Crystal, Space group, Theory, E_coh (SOC) [eV/atom]
La₂O₆W, C2/c, r²SCAN, 6.86
Li2Cu2HfS4, C2/m, r²SCAN, 4.39
trilithium tantalate, C2/m, r²SCAN, 5.60
HfMn₂W, Fm3̄m, r²SCAN, 4.97
hafnium titanate, I4₁/a, r²SCAN, 7.21
MgTaNbO6, P-31c, r²SCAN, 6.59
RuIrF6, R-3, r²SCAN, 3.93
PtF5, C2/c, r2SCAN+rVV10, 3.02